Computed values

| Compound | Symmetry | System | Theory | Lowest optical phonon at the zone centre (negative if imaginary) [cm⁻¹] |
|---|---|---|---|---|
| Ti<sub>2</sub>ZrBaO<sub>7</sub> | C2 | - | rigid-ion Morse (force field) | 47.53 |
| Ni<sub>6</sub>TaGe | P4/mmm | - | PET-OMat-S (machine-learned potential) | 121.1 |
| CdPtVLi | F-43m | - | PET-OMat-S+D3(BJ) (machine-learned potential) | 176.1 |
| SrCaNI | P63mc | - | PET-OMat-S (machine-learned potential) | 44.83 |
| Zn<sub>2</sub>CdMg<sub>2</sub>Se<sub>5</sub> | I-4m2 | - | GGA-PBEsol | 35.63 |
| Sr2IrPt3In4 | P-4m2 | - | PET-OMAD-S (machine-learned potential) | 20.61 |
| Hf<sub>4</sub>Si<sub>2</sub>CN | P-3m1 | - | GGA-PBEsol | 66.30 |
| RuCu3Al4 | P4/mmm | - | MACE-MPA-0 (machine-learned potential) | 42.96 |
| Ni<sub>3</sub>As<sub>2</sub>O<sub>8</sub> | P-1 | - | GGA-PBEsol | 106.1 |
| BiNiAu<sub>5</sub> | P4/mmm | - | PET-OMat-S (machine-learned potential) | 40.35 |
| Co3Al2 | P4/mmm | - | MACE-MPA-0 (machine-learned potential) | 97.79 |
| RbCrTeO6 | P312 | - | GGA-PBEsol | 67.91 |
| Ni<sub>5</sub>Co<sub>4</sub>FeMn<sub>2</sub> | Pmm2 | - | MACE-MPA-0 (machine-learned potential) | 108.3 |
| In<sub>4</sub>LaCa | F-43m | - | GGA-PBEsol | 41.06 |
| KBaSb | P-62m | - | GGA-PBEsol | 47.69 |
| Nb4ZnC2As | P-6m2 | - | MACE-MPA-0 (machine-learned potential) | 74.83 |
| Zn<sub>3</sub>Hf<sub>2</sub>Si | Fmmm | - | GGA-PBEsol | -48.18 |
| Ga<sub>4</sub>Cu<sub>4</sub>La<sub>3</sub> | I-43m | - | PET-OMat-S (machine-learned potential) | 53.01 |
| Zr6NO | R-3 | - | GGA-PBEsol | 107.9 |
| CClN | Pmmn | at 3 GPa | PBEsol+D3(BJ) | 99.18 |
| WS2 | - | sheet, +0.5% biaxial strain in its plane | Stillinger-Weber (force field) | 276.7 |
| PdIrSrO<sub>6</sub> | P312 | - | PET-OMat-S (machine-learned potential) | 115.4 |
| Lu<sub>2</sub>Mg<sub>2</sub>O<sub>5</sub> | P6<sub>3</sub>/mmc | - | MACE-MPA-0 (machine-learned potential) | 36.18 |
| SnZn<sub>6</sub>SiNF | F-43m | - | PET-MAD-S 1.6 (machine-learned potential) | -157.1 |